Compound; Symmetry; System; Theory; Remark; Isotropic ²⁹Si hyperfine coupling a [MHz]; Axial ²⁹Si hyperfine coupling b (A∥ = a + 2b) [MHz]
Si (elemental silicon); -; cobalt substitutional, charge -2, spin 3/2, about Td symmetry, nucleus: Si with 4 Si at 2.36 Å, 5.44 Å from the atom with the most spin, mean of 6 alike; DD-PBE0 on HSE06 geometries; "sensitive to the k-mesh; the isotropic part lacks core polarization"; -0.48; -0.08
beta-trisilicon tetranitride; No. 176; interstitial iron, charge 0, spin 1, about S6 symmetry, nucleus: Si with 4 N at 1.73 to 1.74 Å, 3.46 Å from the atom with the most spin, mean of 6 alike; DD-PBE0 on HSE06 geometries; the isotropic part lacks core polarization; 3.81; -0.47
3C-carborundum; -; oxygen atom occupying a carbon lattice site paired with a missing carbon atom, 3C polytype, charge +1, spin 1/2, about Cs symmetry, nucleus: Si with 4 C at 1.88 to 1.91 Å, 3.06 Å from the atom with the most spin, mean of 2 alike; r2SCAN on HSE06 geometries; the isotropic part lacks core polarization; -8.29; -1.25
α-quartz SiO2; P3221; Cu on Si's site, charge 0, spin 3/2, about C2 symmetry, nucleus: Si with 4 O at 1.61 to 1.63 Å, 3.11 Å from the atom with the most spin, mean of 2 alike, the higher in isotropic coupling's size of 2 such; r2SCAN on HSE06 geometries; the isotropic part lacks core polarization; 3.05; -0.91